CdGeO2 (Pnma) was studied in rev-vdW-DF2, where its electron effective mass equals 0.81 m₀.
cubic Hf5SiN8 (F-43m) was studied in PBE, where its lowest optical phonon frequency at Γ (imaginary shown as negative) equals 42.49 cm-1 and its ne − no equals 0.000.
rhombohedral Cd6Se5Te (R3) was studied in Stillinger-Weber (force field), where its average volume per atom equals 28.7 Å3/atom.
Within PET-OMAD-S (machine-learned potential), YIn2N3 (P-3m1) is found to have an average volume per atom of 13.1 Å3/atom.